r²SCAN+rVV10 run on bare Cu(100), C atom (bonded to 3 H and C) of intact adsorbed acetic acid, coverage 0.99 per nm² finished: bond distance R(C–H) = 1.09 Å, C-C bond distance = 1.49 Å, height above the topmost non-hydrogen atom of the adsorbate-free surface = 4.5 Å
r²SCAN+rVV10 run on pristine β-Si3N4(0001), C atom (in C8H19N2Si; bonded to 3 H and C; one of 6 alike) of reacted SiH2(NHtBu)2 (split into C8H19N2Si (on N and Si), H (on Si) and 2 × H (on N)), coverage 0.67 per nm² (remark: the surface is metastable, as it has a lower form; other products may be lower) finished: bond distance R(C–H) = 1.09 Å, C-C bond distance = 1.54 Å, height above the topmost non-hydrogen atom of the adsorbate-free surface = 2.0 Å
r²SCAN+rVV10 run on clean AlN(10-10) slab, C atom (in C2H5; bonded to 3 H and C) of reacted GaEt3 (split into C4H10Ga (on Al and N) and C2H5 (on Al)), coverage 1.08 per nm² (remark: other products may be lower) finished: bond distance R(C–H) = 1.10 Å, C-C bond distance = 1.53 Å, height above the topmost non-hydrogen atom of the adsorbate-free surface = 2.5 Å
r²SCAN+rVV10 run on clean TiN(100) slab, C atom (in C2H6ClSi; bonded to 3 H and Si; one of 2 alike) of reacted SiMe2Cl2 (split into C2H6ClSi (on Ti) and Cl (on Ti)), coverage 0.86 per nm² (remark: other products may be lower) finished: bond distance R(C–H) = 1.09 Å, bond distance R(C–Si) = 1.88 Å, height above the topmost non-hydrogen atom of the adsorbate-free surface = 3.7 Å